First-principles data

the step Ru(acac)2(CO)2* → Ru(acac)(CO)2* + acac* on an Ru(10-15) slab carrying 4.1 preadsorbed CH3 per nm² (1.69 nm² cell, acac: acetylacetonate) was studied in rev-vdW-DF2 (remark: this method missed its lab check on clean surfaces' barriers; the clean surface was searched harder than the layer; DFT didn't follow the whole path; the clean surface's value is doubtful), where its ETS(covered) − ETS(clean), both relative to the gas phase equals 1.38 eV.